DFT results

tetragonal Sr2MgMn2P2O2 (I-4m2, No. 119) was studied in DFT (r2SCAN), where its net magnetic moment equals 0.00 μB/atom.